Task: estimate the r²SCAN result for Sc7Ge2S6 (Fm-3m, cubic).
Answer: total magnetic moment per atom 0.0 μ_B/atom